Calculated properties

PBEsol0 run on RbKMg2BiSb [Imm2] (remark: doubtful: it includes the strain energy of another functional's geometry) finished: excess enthalpy over a mechanical mixture of P4mm RbKMg2Bi2 and P4mm RbKMg2Sb2 = 1.062 meV atom⁻¹
MACE-MPA-0 (machine-learned potential) run on CrMoCN [P3m1] finished: lowest zone-centre optic mode frequency (negative when imaginary) = 104.0 cm^-1
PET-MAD-S 1.6 (machine-learned potential) run on Ti5NbRu6 [Immm, No. 71], (001) surface, slab thickness = 13.0 Å finished: surface formation energy = 2.67 J/m²
sX-LDA run on MgCuP [P63mc, No. 186], (11-20) surface, slab thickness = 11.8 Å finished: ionization energy = 4.10 eV
DFT (r2SCAN) run on La3NOS2 [C2/m, No. 12], Se_S (6-fold site), substitution level 1/8 finished: substitution energy E_sub = 0.24 eV
HSE12 run on HfS2Br2 [C2/m, No. 12], free-standing 2D crystal, thickness 1 layer finished: calculated band gap E_g = 3.07 eV
HSE06+D3 run on magnesium telluride [R-3m, No. 166], free-standing 2D crystal, 3 monolayers finished: ⟨d_NN⟩ = 2.777 Å, thickness between the outermost atoms = 17.97 Å, average spacing between neighboring layers = 7.147 Å
DFT (PBEsol) run on PdCu2Sn2 [P-6m2, No. 187], (11-20) surface, slab thickness = 4.4 Å finished: vacuum work function = 4.62 eV
DFT (PBEsol) run on zirconium diselenide [Pca21, No. 29], Cl_Se (4-fold site), substitution level 1/16 (remark: doubtful) finished: substitution energy E_sub = 0.01 eV
hybrid DFT (HSE06) run on ScMnGe [P-62m, No. 189], (10-10) surface, slab thickness = 16.9 Å finished: density of states N(E) averaged over approximately E_F ± 0.2 eV = 0.417 states/eV per atom, electron spin polarization in an energy window around E_F = -38.14 %, largest local magnetic moment (spin contribution) = 4.016 μ_B
hybrid DFT (HSE06) run on Mg2CuAl [P4mm, No. 99], (110) surface, slab thickness = 6.4 Å finished: vacuum work function = 3.92 eV
DFT (r2SCAN) run on Sc2TiSnN [P4/mmm, No. 123], Fe_Sn, doped with 12.5% iron (remark: doubtful: the cells may be in different spin or electronic states, so their differences needn't come from the stated change) finished: lattice constant a = 4.485 Å, length of lattice vector c = 4.130 Å, average nearest-neighbor distance at the 12-coordinate dopant site = 3.019 Å, change in average atomic volume = -0.147 %